Computed values

DFT-r2SCAN predicts that Mo4 V5 (I4/mmm) has an interband part of Im ε(ω) at a photon energy of 0.5 eV of 72, an interband part of Im ε(ω) at a photon energy of 0.75 eV of 50, an interband part of Im ε(ω) at a photon energy of 1 eV of 37, an interband part of Im ε(ω) at a photon energy of 1.25 eV of 32, an interband part of Im ε(ω) at a photon energy of 1.5 eV of 31 and an interband part of Im ε(ω) at a photon energy of 2 eV of 28. DFT-r2SCAN predicts that Cu1 Gd1 Ir1 (Imma) has an interband part of Im ε(ω) at a photon energy of 3 eV of 15 and an interband part of Im ε(ω) at a photon energy of 5 eV of 8.1. DFT-r2SCAN predicts that Ga1 La1 Zn11 (C2/m) has an interband part of Im ε(ω) at a photon energy of 0.5 eV of 56, an interband part of Im ε(ω) at a photon energy of 0.75 eV of 41, an interband part of Im ε(ω) at a photon energy of 1 eV of 42, an interband part of Im ε(ω) at a photon energy of 1.25 eV of 47, an interband part of Im ε(ω) at a photon energy of 1.5 eV of 57 and an interband part of Im ε(ω) at a photon energy of 2 eV of 44. DFT-r2SCAN gives Au1 La1 Ni1 (P2₁/c) an interband part of Im ε(ω) at a photon energy of 3 eV of 13 and an interband part of Im ε(ω) at a photon energy of 5 eV of 6.4. DFT-r2SCAN gives Rh1 Se1 (R3m) an interband part of Im ε(ω) at a photon energy of 0.5 eV of 35, an interband part of Im ε(ω) at a photon energy of 0.75 eV of 36, an interband part of Im ε(ω) at a photon energy of 1 eV of 31, an interband part of Im ε(ω) at a photon energy of 1.25 eV of 27, an interband part of Im ε(ω) at a photon energy of 1.5 eV of 20 and an interband part of Im ε(ω) at a photon energy of 2 eV of 17. DFT-r2SCAN predicts that SrNi2Zn2 (I4/mmm) has an interband part of Im ε(ω) at a photon energy of 0.5 eV of 46, an interband part of Im ε(ω) at a photon energy of 0.75 eV of 26, an interband part of Im ε(ω) at a photon energy of 1 eV of 28, an interband part of Im ε(ω) at a photon energy of 1.25 eV of 30, an interband part of Im ε(ω) at a photon energy of 1.5 eV of 26 and an interband part of Im ε(ω) at a photon energy of 2 eV of 20. DFT-r2SCAN gives Ga1 Mg4 Sn2 (I4/mmm) an interband part of Im ε(ω) at a photon energy of 0.5 eV of 134, an interband part of Im ε(ω) at a photon energy of 0.75 eV of 65, an interband part of Im ε(ω) at a photon energy of 1 eV of 41, an interband part of Im ε(ω) at a photon energy of 1.25 eV of 26, an interband part of Im ε(ω) at a photon energy of 1.5 eV of 28 and an interband part of Im ε(ω) at a photon energy of 2 eV of 31. DFT-r2SCAN gives Ag1 Ca1 Ga1 Sr1 (F4̄3m) an interband part of Im ε(ω) at a photon energy of 0.5 eV of 80, an interband part of Im ε(ω) at a photon energy of 0.75 eV of 22, an interband part of Im ε(ω) at a photon energy of 1 eV of 12, an interband part of Im ε(ω) at a photon energy of 1.25 eV of 7.2, an interband part of Im ε(ω) at a photon energy of 1.5 eV of 6.4 and an interband part of Im ε(ω) at a photon energy of 2 eV of 9.2. DFT-r2SCAN gives Ga4 Ru3 Sc1 (Pmma) an interband part of Im ε(ω) at a photon energy of 0.5 eV of 28, an interband part of Im ε(ω) at a photon energy of 0.75 eV of 31, an interband part of Im ε(ω) at a photon energy of 1 eV of 27, an interband part of Im ε(ω) at a photon energy of 1.25 eV of 21, an interband part of Im ε(ω) at a photon energy of 1.5 eV of 21 and an interband part of Im ε(ω) at a photon energy of 2 eV of 22. DFT-r2SCAN predicts that Au1 Hf3 Mo2 (P4/mmm) has an interband part of Im ε(ω) at a photon energy of 3 eV of 18 and an interband part of Im ε(ω) at a photon energy of 5 eV of 11. DFT-r2SCAN gives C2 Hf1 Mo1 (R3m) an interband part of Im ε(ω) at a photon energy of 0.5 eV of 7.8, an interband part of Im ε(ω) at a photon energy of 0.75 eV of 8.3, an interband part of Im ε(ω) at a photon energy of 1 eV of 7.2, an interband part of Im ε(ω) at a photon energy of 1.25 eV of 5.5, an interband part of Im ε(ω) at a photon energy of 1.5 eV of 8.4 and an interband part of Im ε(ω) at a photon energy of 2 eV of 23. DFT-r2SCAN predicts that Au1 Er1 Ni4 (F4̄3m) has an interband part of Im ε(ω) at a photon energy of 3 eV of 7.9 and an interband part of Im ε(ω) at a photon energy of 5 eV of 6.3. DFT-r2SCAN gives Al3 Pt1 Si2 Zr3 (P6̄2m) an interband part of Im ε(ω) at a photon energy of 3 eV of 19 and an interband part of Im ε(ω) at a photon energy of 5 eV of 12. DFT-r2SCAN gives Rh2 Sb1 Te3 (Pm) an interband part of Im ε(ω) at a photon energy of 3 eV of 20 and an interband part of Im ε(ω) at a photon energy of 5 eV of 7.2. DFT-r2SCAN predicts that Cu2 Sc1 Sn2 Y1 (P3m1) has an interband part of Im ε(ω) at a photon energy of 0.5 eV of 1.5, an interband part of Im ε(ω) at a photon energy of 0.75 eV of 8.4, an interband part of Im ε(ω) at a photon energy of 1 eV of 20, an interband part of Im ε(ω) at a photon energy of 1.25 eV of 15, an interband part of Im ε(ω) at a photon energy of 1.5 eV of 17 and an interband part of Im ε(ω) at a photon energy of 2 eV of 28. DFT-r2SCAN gives Al4 Ir1 Pt1 Sr2 (Amm2) an interband part of Im ε(ω) at a photon energy of 3 eV of 6.9 and an interband part of Im ε(ω) at a photon energy of 5 eV of 5.0.